{"formula": "α-Al2O3", "sg": "R-3c", "case": "interstitial Cu, charge +3, spin 1, about S6 symmetry", "xc": "PBEsol on HSE06 geometries", "spin population summed over all Al atoms [electrons]": 0.01, "spin population summed over all Cu atoms [electrons]": 0.87, "spin population summed over all O atoms [electrons]": 1.12}